{"compound": "an isolated pair of neutral W and Tl atoms", "system": "lowest electronic state found, relative to the separate atoms", "method": "scalar-relativistic ωB97M-V", "remark": "not checked against measurements; lacks spin-orbit coupling, which matters here", "pair interaction energy at an interatomic distance of 2 Å [eV]": 4.768, "pair interaction energy at an interatomic distance of 2.2 Å [eV]": 0.972, "pair interaction energy at an interatomic distance of 2.4 Å [eV]": -0.791, "pair interaction energy at an interatomic distance of 2.6 Å [eV]": -1.524}
{"compound": "an isolated pair of neutral Li and Cd atoms", "system": "lowest electronic state found, relative to the separate atoms", "method": "scalar-relativistic CCSD(T)", "remark": "not checked against measurements", "pair interaction energy at an interatomic distance of 2.4 Å [eV]": 0.182, "pair interaction energy at an interatomic distance of 2.6 Å [eV]": 0.006}
{"compound": "an isolated pair of neutral Cr and Tl atoms", "system": "lowest electronic state found, relative to the separate atoms", "method": "scalar-relativistic CCSD(T)", "remark": "not checked against measurements; lacks spin-orbit coupling, which matters here", "pair interaction energy at an interatomic distance of 1.8 Å [eV]": 7.240, "pair interaction energy at an interatomic distance of 2 Å [eV]": 2.714, "pair interaction energy at an interatomic distance of 2.2 Å [eV]": 0.397, "pair interaction energy at an interatomic distance of 2.4 Å [eV]": -0.590, "pair interaction energy at an interatomic distance of 2.6 Å [eV]": -1.007}
{"compound": "isolated Ti⁰–Bi⁰ atom pair", "system": "lowest electronic state found, relative to the separate atoms", "method": "scalar-relativistic ωB97M-V", "remark": "not checked against measurements; lacks spin-orbit coupling, which matters here", "pair interaction energy at an interatomic distance of 1.1 Å [eV]": 135.2, "pair interaction energy at an interatomic distance of 1.2 Å [eV]": 91.96, "pair interaction energy at an interatomic distance of 1.3 Å [eV]": 61.88, "pair interaction energy at an interatomic distance of 1.4 Å [eV]": 41.67, "pair interaction energy at an interatomic distance of 1.5 Å [eV]": 28.22, "pair interaction energy at an interatomic distance of 1.6 Å [eV]": 18.83}
{"compound": "isolated Rb⁰–Pd⁰ atom pair", "system": "lowest electronic state found, relative to the separate atoms", "method": "scalar-relativistic r2SCAN", "remark": "not checked against measurements", "pair interaction energy at an interatomic distance of 1.3 Å [eV]": 47.08, "pair interaction energy at an interatomic distance of 1.4 Å [eV]": 29.57, "pair interaction energy at an interatomic distance of 1.5 Å [eV]": 18.24, "pair interaction energy at an interatomic distance of 1.6 Å [eV]": 10.90, "pair interaction energy at an interatomic distance of 1.8 Å [eV]": 3.185, "pair interaction energy at an interatomic distance of 2 Å [eV]": 0.150}
{"compound": "isolated Ge⁰–Pb⁰ atom pair", "system": "lowest electronic state found, relative to the separate atoms", "method": "scalar-relativistic LDA", "remark": "not checked against measurements", "pair interaction energy at an interatomic distance of 0.35 Å [eV]": 9039.9, "pair interaction energy at an interatomic distance of 0.4 Å [eV]": 6235.2, "pair interaction energy at an interatomic distance of 0.45 Å [eV]": 4409.8, "pair interaction energy at an interatomic distance of 0.5 Å [eV]": 3146.6, "pair interaction energy at an interatomic distance of 0.6 Å [eV]": 1667.1, "pair interaction energy at an interatomic distance of 0.7 Å [eV]": 952.9}
{"compound": "isolated H⁰–O⁰ atom pair", "system": "lowest electronic state found, relative to the separate atoms", "method": "scalar-relativistic LDA", "remark": "not checked against measurements", "pair interaction energy at an interatomic distance of 0.05 Å [eV]": 1738.8, "pair interaction energy at an interatomic distance of 0.07 Å [eV]": 1126.1, "pair interaction energy at an interatomic distance of 0.1 Å [eV]": 690.5, "pair interaction energy at an interatomic distance of 0.125 Å [eV]": 498.4, "pair interaction energy at an interatomic distance of 0.15 Å [eV]": 375.6, "pair interaction energy at an interatomic distance of 0.2 Å [eV]": 229.1}
{"compound": "isolated Ge⁰–In⁰ atom pair", "system": "lowest electronic state found, relative to the separate atoms", "method": "scalar-relativistic PBE0", "remark": "not checked against measurements", "pair interaction energy at an interatomic distance of 1.4 Å [eV]": 28.36, "pair interaction energy at an interatomic distance of 1.5 Å [eV]": 18.21, "pair interaction energy at an interatomic distance of 1.6 Å [eV]": 11.52, "pair interaction energy at an interatomic distance of 1.8 Å [eV]": 4.054, "pair interaction energy at an interatomic distance of 2 Å [eV]": 0.652, "pair interaction energy at an interatomic distance of 2.2 Å [eV]": -1.212}
{"compound": "isolated Ru⁰–I⁰ atom pair", "system": "lowest electronic state found, relative to the separate atoms", "method": "scalar-relativistic LDA", "remark": "not checked against measurements", "pair interaction energy at an interatomic distance of 0.8 Å [eV]": 643.6, "pair interaction energy at an interatomic distance of 0.9 Å [eV]": 405.3, "pair interaction energy at an interatomic distance of 1 Å [eV]": 261.7, "pair interaction energy at an interatomic distance of 1.1 Å [eV]": 170.1, "pair interaction energy at an interatomic distance of 1.2 Å [eV]": 109.7, "pair interaction energy at an interatomic distance of 1.3 Å [eV]": 70.30}
{"compound": "isolated Ar⁰–Sb⁰ atom pair", "system": "lowest electronic state found, relative to the separate atoms", "method": "scalar-relativistic MP2", "remark": "not checked against measurements", "pair interaction energy at an interatomic distance of 0.4 Å [eV]": 3030.8, "pair interaction energy at an interatomic distance of 0.45 Å [eV]": 2206.6, "pair interaction energy at an interatomic distance of 0.5 Å [eV]": 1655.2, "pair interaction energy at an interatomic distance of 0.6 Å [eV]": 981.0, "pair interaction energy at an interatomic distance of 0.7 Å [eV]": 583.9, "pair interaction energy at an interatomic distance of 0.8 Å [eV]": 363.3}
{"compound": "isolated Na⁰–Zr⁰ atom pair", "system": "lowest electronic state found, relative to the separate atoms", "method": "scalar-relativistic Hartree-Fock", "remark": "not checked against measurements", "pair interaction energy at an interatomic distance of 0.5 Å [eV]": 916.8, "pair interaction energy at an interatomic distance of 0.6 Å [eV]": 516.0, "pair interaction energy at an interatomic distance of 0.7 Å [eV]": 300.8, "pair interaction energy at an interatomic distance of 0.8 Å [eV]": 187.0, "pair interaction energy at an interatomic distance of 0.9 Å [eV]": 123.6, "pair interaction energy at an interatomic distance of 1 Å [eV]": 85.45}
{"compound": "isolated Ne⁰–Sn⁰ atom pair", "system": "lowest electronic state found, relative to the separate atoms", "method": "scalar-relativistic MP2", "remark": "not checked against measurements", "pair interaction energy at an interatomic distance of 1.1 Å [eV]": 55.64, "pair interaction energy at an interatomic distance of 1.2 Å [eV]": 34.87, "pair interaction energy at an interatomic distance of 1.3 Å [eV]": 22.05, "pair interaction energy at an interatomic distance of 1.4 Å [eV]": 14.13, "pair interaction energy at an interatomic distance of 1.5 Å [eV]": 9.180, "pair interaction energy at an interatomic distance of 1.6 Å [eV]": 6.055}
{"compound": "isolated C⁰–Te⁰ atom pair", "system": "lowest electronic state found, relative to the separate atoms", "method": "scalar-relativistic ωB97M-V", "remark": "not checked against measurements", "pair interaction energy at an interatomic distance of 0.45 Å [eV]": 909.1, "pair interaction energy at an interatomic distance of 0.5 Å [eV]": 680.4, "pair interaction energy at an interatomic distance of 0.6 Å [eV]": 389.5, "pair interaction energy at an interatomic distance of 0.7 Å [eV]": 232.3, "pair interaction energy at an interatomic distance of 0.8 Å [eV]": 144.8, "pair interaction energy at an interatomic distance of 0.9 Å [eV]": 93.65}
{"compound": "an isolated pair of neutral Pd and W atoms", "system": "lowest electronic state found, relative to the separate atoms", "method": "scalar-relativistic Hartree-Fock", "remark": "not checked against measurements", "pair interaction energy at an interatomic distance of 0.9 Å [eV]": 396.5, "pair interaction energy at an interatomic distance of 1 Å [eV]": 239.4}
{"compound": "isolated Mn⁰–In⁰ atom pair", "system": "lowest electronic state found, relative to the separate atoms", "method": "scalar-relativistic CCSD(T)", "remark": "not checked against measurements", "pair interaction energy at an interatomic distance of 0.3 Å [eV]": 7879.7, "pair interaction energy at an interatomic distance of 0.35 Å [eV]": 5304.8, "pair interaction energy at an interatomic distance of 0.4 Å [eV]": 3704.5, "pair interaction energy at an interatomic distance of 0.45 Å [eV]": 2676.5, "pair interaction energy at an interatomic distance of 0.5 Å [eV]": 1974.2, "pair interaction energy at an interatomic distance of 0.6 Å [eV]": 1059.4}
{"compound": "isolated Cr⁰–Os⁰ atom pair", "system": "lowest electronic state found, relative to the separate atoms", "method": "scalar-relativistic MP2", "remark": "not checked against measurements; lacks spin-orbit coupling, which matters here; less sure, as one determinant describes the pair poorly; far from CCSD(T), as second order isn't enough", "pair interaction energy at an interatomic distance of 1.4 Å [eV]": 7.850, "pair interaction energy at an interatomic distance of 1.5 Å [eV]": 1.056, "pair interaction energy at an interatomic distance of 1.6 Å [eV]": -2.837}
{"compound": "an isolated pair of neutral He and Ge atoms", "system": "lowest electronic state found, relative to the separate atoms", "method": "scalar-relativistic CCSD(T)", "remark": "not checked against measurements", "pair interaction energy at an interatomic distance of 1.3 Å [eV]": 3.499, "pair interaction energy at an interatomic distance of 1.4 Å [eV]": 2.376, "pair interaction energy at an interatomic distance of 1.5 Å [eV]": 1.642, "pair interaction energy at an interatomic distance of 1.6 Å [eV]": 1.148, "pair interaction energy at an interatomic distance of 1.8 Å [eV]": 0.568, "pair interaction energy at an interatomic distance of 2 Å [eV]": 0.274}
{"compound": "isolated Cd⁰–Ba⁰ atom pair", "system": "lowest electronic state found, relative to the separate atoms", "method": "scalar-relativistic ωB97M-V", "remark": "not checked against measurements", "pair interaction energy at an interatomic distance of 0.35 Å [eV]": 9648.6, "pair interaction energy at an interatomic distance of 0.4 Å [eV]": 6742.4, "pair interaction energy at an interatomic distance of 0.45 Å [eV]": 4862.6, "pair interaction energy at an interatomic distance of 0.5 Å [eV]": 3586.8, "pair interaction energy at an interatomic distance of 0.6 Å [eV]": 2007.3, "pair interaction energy at an interatomic distance of 0.7 Å [eV]": 1179.4}
{"compound": "an isolated pair of neutral Cl and Os atoms", "system": "lowest electronic state found, relative to the separate atoms", "method": "scalar-relativistic LDA", "remark": "not checked against measurements; lacks spin-orbit coupling, which matters here", "pair interaction energy at an interatomic distance of 1 Å [eV]": 126.4, "pair interaction energy at an interatomic distance of 1.1 Å [eV]": 77.35, "pair interaction energy at an interatomic distance of 1.2 Å [eV]": 46.63, "pair interaction energy at an interatomic distance of 1.3 Å [eV]": 27.39, "pair interaction energy at an interatomic distance of 1.4 Å [eV]": 15.18, "pair interaction energy at an interatomic distance of 1.5 Å [eV]": 7.430}
{"compound": "an isolated pair of neutral Na and Hg atoms", "system": "lowest electronic state found, relative to the separate atoms", "method": "scalar-relativistic r2SCAN", "remark": "not checked against measurements", "pair interaction energy at an interatomic distance of 0.25 Å [eV]": 8394.1, "pair interaction energy at an interatomic distance of 0.3 Å [eV]": 5385.6, "pair interaction energy at an interatomic distance of 0.35 Å [eV]": 3632.1, "pair interaction energy at an interatomic distance of 0.4 Å [eV]": 2545.5, "pair interaction energy at an interatomic distance of 0.45 Å [eV]": 1827.6, "pair interaction energy at an interatomic distance of 0.5 Å [eV]": 1333.3}
{"compound": "isolated Cl⁰–Hf⁰ atom pair", "system": "lowest electronic state found, relative to the separate atoms", "method": "scalar-relativistic ωB97M-V", "remark": "not checked against measurements; lacks spin-orbit coupling, which matters here", "pair interaction energy at an interatomic distance of 1.6 Å [eV]": 6.306, "pair interaction energy at an interatomic distance of 1.8 Å [eV]": -0.927, "pair interaction energy at an interatomic distance of 2 Å [eV]": -3.997}
{"compound": "isolated Li⁰–Ti⁰ atom pair", "system": "lowest electronic state found, relative to the separate atoms", "method": "scalar-relativistic r2SCAN", "remark": "not checked against measurements; r2SCAN's free Ti atom has a configuration that isn't the lowest in CCSD(T)", "pair interaction energy at an interatomic distance of 0.5 Å [eV]": 186.7, "pair interaction energy at an interatomic distance of 0.6 Å [eV]": 114.2, "pair interaction energy at an interatomic distance of 0.7 Å [eV]": 73.07, "pair interaction energy at an interatomic distance of 0.8 Å [eV]": 47.04, "pair interaction energy at an interatomic distance of 0.9 Å [eV]": 30.07, "pair interaction energy at an interatomic distance of 1 Å [eV]": 19.25}
{"compound": "isolated Si⁰–I⁰ atom pair", "system": "lowest electronic state found, relative to the separate atoms", "method": "scalar-relativistic MP2", "remark": "not checked against measurements", "pair interaction energy at an interatomic distance of 1 Å [eV]": 133.7, "pair interaction energy at an interatomic distance of 1.1 Å [eV]": 91.60, "pair interaction energy at an interatomic distance of 1.2 Å [eV]": 63.37, "pair interaction energy at an interatomic distance of 1.3 Å [eV]": 43.43, "pair interaction energy at an interatomic distance of 1.4 Å [eV]": 29.02, "pair interaction energy at an interatomic distance of 1.5 Å [eV]": 18.65}
{"compound": "isolated I⁰–Pt⁰ atom pair", "system": "lowest electronic state found, relative to the separate atoms", "method": "scalar-relativistic ωB97M-V", "remark": "not checked against measurements; lacks spin-orbit coupling, which matters here", "pair interaction energy at an interatomic distance of 1.2 Å [eV]": 137.1, "pair interaction energy at an interatomic distance of 1.3 Å [eV]": 87.53, "pair interaction energy at an interatomic distance of 1.4 Å [eV]": 55.15, "pair interaction energy at an interatomic distance of 1.5 Å [eV]": 34.24, "pair interaction energy at an interatomic distance of 1.6 Å [eV]": 20.65, "pair interaction energy at an interatomic distance of 1.8 Å [eV]": 6.025}